DFT results

Q: What does r2SCAN give for CdSb2S4 (C2/m)?
A: The electronic permittivity by r2SCAN is 9.07.